Ca3CrN3 in Cmcm, (001) surface, 7.5 Å film
functional: r2SCAN meta-GGA
surface energy γ: 0.9 J/m2

Pd4Te(010) surface in No. 43, film thickness 13.2 Å
functional: DFT (PBEsol)
surface energy γ: 0.9 J/m2

ScAgGa in P-62m, (10-10) surface, 19.2 Å film
functional: MACE-MPA-0 (machine-learned potential)
surface energy γ: 1.2 J/m2

Mg7In2(0001) surface in No. 162, film thickness 7.8 Å
functional: DFT (PBEsol)
surface energy γ: 0.6 J/m2

MnP-type PdSn(110) surface, film thickness 9.9 Å
functional: r2SCAN+SOC
remark: doubtful: it includes the strain energy of another functional's geometry
surface energy γ: 1.2 J/m2

CoTi2S4(100) surface in No. 12, film thickness 11.0 Å
functional: MACE-MPA-0 (machine-learned potential)
surface energy γ: 2.0 J/m2

GaAlBAs3(100) surface in No. 44, film thickness 3.8 Å
functional: HSE06 hybrid DFT
remark: doubtful: it includes the strain energy of another functional's geometry
surface energy γ: 0.6 J/m2

CdSiN2(010) surface in No. 33, film thickness 13.3 Å
functional: SevenNet-0 (machine-learned potential)
surface energy γ: 1.5 J/m2

AgIn5Sb(100) surface in No. 107, film thickness 8.2 Å
functional: DFT-LDA
remark: doubtful: it includes the strain energy of another functional's geometry
surface energy γ: 0.6 J/m2

Ni3Sn in P63/mmc, (0001) surface, 4.2 Å film
functional: r2SCAN meta-GGA
surface energy γ: 1.5 J/m2

CdAlAsSe(11-20) surface in No. 160, film thickness 6.2 Å
functional: PBEsol+D3(BJ)
remark: doubtful: it includes the strain energy of another functional's geometry
surface energy γ: 0.8 J/m2

La2H5(110) surface in No. 141, film thickness 9.7 Å
functional: DFT-LDA
remark: doubtful: it includes the strain energy of another functional's geometry
surface energy γ: 1.0 J/m2

Y5SnSe4(100) surface in No. 87, film thickness 13.7 Å
functional: r2SCAN meta-GGA
surface energy γ: 0.8 J/m2

matlockite-type BaFCl in P4/nmm, (100) surface, 8.7 Å film
functional: r2SCAN meta-GGA
surface energy γ: 0.5 J/m2

SrCaPdGa(110) surface in No. 38, film thickness 10.7 Å
functional: HSEsol
remark: doubtful: it includes the strain energy of another functional's geometry
surface energy γ: 0.7 J/m2

YNi4GaAl2(11-20) surface in No. 166, film thickness 8.0 Å
functional: DFT (PBEsol)
surface energy γ: 1.7 J/m2